Simulation summary

Task: estimate the PBEsol result for a selenium-for-nitrogen substitution (Se_{N}) in Zr3CN in #161 (1 in 6).
Answer: substitutional energy 2.43 eV

Task: estimate the PET-OMat-S (machine-learned potential) result for Pb substituting for Sc in ScAl5N6 in R3 (1 in 4).
Answer: substitutional energy 5.83 eV

Q: What does SevenNet-0+D3(BJ) (machine-learned potential) give for Bi substituting for Ge in GeSi2N4 in Cc (1 in 4)?
A: The substitutional energy is 3.56 eV.

Q: What does PBE give for a carbon-for-germanium substitution (C_{Ge}) (site 2 of 4) in ordered Ge0.25Si0.75 in #160 (1 in 12) (remark: doubtful: it includes the strain energy of another functional's geometry)?
A: The substitutional energy is 1.19 eV.

Task: estimate the rev-vdW-DF2 result for an iodine-for-tellurium substitution (I_{Te}) (next to 2 Hf and 1 Ta) in HfTaTe4 in #10 (1 in 16).
Answer: substitutional energy -0.38 eV

Q: What does PBEsol give for a molybdenum-for-niobium substitution (Mo_{Nb}) in TaNb2C3 in #164 (1 in 8)?
A: The substitutional energy is 1.45 eV.

Q: What does PBE give for Zr substituting for Y (site 2 of 3) in Y6ScInN8 in C2/m (1 in 12)?
A: The substitutional energy is -0.39 eV.

Task: estimate the PET-MAD-S 1.6 (machine-learned potential) result for a niobium-for-tantalum substitution (Nb_{Ta}) (site 1 of 2) in Ta3Mo2C5 in #12 (1 in 9) (remark: doubtful: the cells may differ in a second way, such as a distortion that only some of them made, so their differences needn't come from the stated change).
Answer: substitutional energy -0.07 eV

Task: estimate the PBEsol result for Mo substituting for Ta in Li2TaNbO6 in R3 (1 in 4).
Answer: substitutional energy 3.81 eV

Task: estimate the MACE-MPA-0 (machine-learned potential) result for an arsenic-for-tellurium substitution (As_{Te}) in CdTe in #156 (1 in 18).
Answer: substitutional energy 0.87 eV

Q: What does PBEsol give for a lead-for-sodium substitution (Pb_{Na}) (site 2 of 3) in Na2TaO3 in #12 (1 in 12)?
A: The substitutional energy is 4.36 eV.

Task: estimate the PBE result for a lanthanum-for-strontium substitution (La_{Sr}) in SrCd2As2 in #164 (under +1.2% of biaxial strain in the (0001) plane (on the ordered crystal's own axes), 1 in 6) (remark: doubtful: it includes the strain energy of another functional's geometry).
Answer: substitutional energy 0.05 eV

Q: What does PBE give for Cd substituting for In in InAl2P2As in Imm2 (1 in 5)?
A: The substitutional energy is 0.78 eV.

Task: estimate the PBEsol result for a tantalum-for-rhenium substitution (Ta_{Re}) in ReO3 in #182 (under +1.5% of biaxial strain in the (0001) plane, 1 in 6) (remark: doubtful).
Answer: substitutional energy -3.56 eV

Q: What does PBEsol give for a vanadium-for-tantalum substitution (next to 2 Ta and 6 W) in TaW in #10 (1 in 16)?
A: The substitutional energy is 0.10 eV.

Task: estimate the PBEsol result for a niobium-for-chromium substitution (Nb_{Cr}) in C40 CrSi2 (1 in 9) (remark: doubtful).
Answer: substitutional energy 0.21 eV

Task: estimate the PET-MAD-S 1.6 (machine-learned potential) result for Sb substituting for P in LiPF6 in R-3 (1 in 4).
Answer: substitutional energy 1.96 eV

Q: What does WC give for a silicon-for-aluminum substitution (Si_{Al}) in InAlGa2Sb4 in #25 (1 in 4) (remark: doubtful: it includes the strain energy of another functional's geometry)?
A: The substitutional energy is 1.29 eV.

Q: What does r2SCAN give for an indium-for-aluminum substitution (In_{Al}) in AlTlS2 in #194 (1 in 8)?
A: The substitutional energy is 1.39 eV.

Q: What does r2SCAN give for a zinc-for-magnesium substitution (Zn_{Mg}) (site 3 of 3) in LiMg7 in #187 (under +0.5% of biaxial strain in the (0001) plane, 1 in 21)?
A: The substitutional energy is 0.09 eV.

Q: What does PBE give for a nitrogen-for-oxygen substitution (N_{O}) (site 2 of 2) in ordered Ge0.5Si0.5O2 in #20 (1 in 16)?
A: The substitutional energy is 4.91 eV.

Task: estimate the r2SCAN result for B substituting for N in TaNb2N3 in R32 (under -1% of biaxial strain in the (0001) plane, 1 in 12) (remark: doubtful: it includes the strain energy of another functional's geometry).
Answer: substitutional energy 3.55 eV

Q: What does PBEsol give for a tantalum-for-scandium substitution (Ta_{Sc}) in ScCuSi in #157 (1 in 9)?
A: The substitutional energy is 1.21 eV.

Q: What does PW91 give for an yttrium-for-strontium substitution (Y_{Sr}) in cubic perovskite SrTiO3 (1 in 8) (remark: doubtful: it includes the strain energy of another functional's geometry)?
A: The substitutional energy is -0.11 eV.